Calculated properties

formula	case	theory	result
first-order saddle point for VOCl3 + CH3CH(CH3)OH -> VO(CH3CH(CH3)O)Cl2 + HCl in the gas phase (protolysis step)	on the singlet surface	ωB97X-D3(BJ)	imaginary frequency ν‡ (absolute value) 797 cm⁻¹; Hirshfeld fragment charge (first reactant) -0.12 e
transition state of the gas-phase ligand exchange Al(N(CH3)2)3 + Si2H6 → AlH(N(CH3)2)2 + CH3N(CH3)SiH2SiH3	on the singlet surface	ωB97X-D3(BJ)	imaginary frequency ν‡ (absolute value) 97 cm⁻¹; internuclear distance R(Al–Si) of the additional bond between the two reactant fragments 2.72 angstrom; Al–Si Mayer BO (additional inter-reactant bond) 0.21; Hirshfeld fragment charge (first reactant) 0.08 e
transition state (TS) of the gas-phase silylation Mo(N(CH3)2)4 + Si2H6 → Mo(N(CH3)2)3(SiH3) + SiH3N(CH3)2	on the triplet potential energy surface	ωB97X-V	imaginary frequency ν‡ (absolute value) 302 cm⁻¹; internuclear distance R(Mo–Si) of the additional bond between the two reactant fragments 3.16 angstrom; Mo–Si Mayer BO (additional inter-reactant bond) 0.17; Hirshfeld fragment charge (first reactant) 0.26 e; net spin population on the first reactant fragment 1.93
first-order saddle point on the gas-phase protolysis pathway from Nb(CH3)3Cl2 + HI to Nb(CH3)3ClI + HCl	on the singlet surface	ωB97X-D3(BJ)	imaginary frequency ν‡ (absolute value) 345 cm⁻¹; Hirshfeld fragment charge (first reactant) 0.02 e
transition state for the insertion reaction Ti(CH3)Cl3 + SiF2 → Ti(SiF2CH3)Cl3 in the gas phase	on the singlet surface	ωB97X-D3(BJ)	imaginary frequency ν‡ (absolute value) 94 cm⁻¹; Hirshfeld fragment charge (first reactant) 0.00 e
the transition state of the gas-phase oxidative addition IrCl(CO)2 + CH4 → IrH(CH3)Cl(CO)2	singlet path	ωB97X-D3(BJ)	imaginary frequency ν‡ (absolute value) 920 cm⁻¹; Hirshfeld fragment charge (first reactant) -0.05 e
transition state of the gas-phase protolysis Pt(CH3)(cod)I + HI → Pt(cod)I2 + CH4	singlet path; cod: 1,5-cyclooctadiene	ωB97X-D3(BJ)	imaginary frequency ν‡ (absolute value) 1068 cm⁻¹; internuclear distance R(Pt–H) of the additional bond between the two reactant fragments 1.85 angstrom; Pt–H Mayer BO (additional inter-reactant bond) 0.19; Hirshfeld fragment charge (first reactant) 0.26 e
the transition state of the gas-phase protolysis HfI4 + (CH3)2NNH2 → Hf(CH3N(CH3)NH)I3 + HI	singlet path, step 2 of 2	ωB97X-D3(BJ)	imaginary frequency ν‡ (absolute value) 552 cm⁻¹; Hirshfeld fragment charge (first reactant) -0.27 e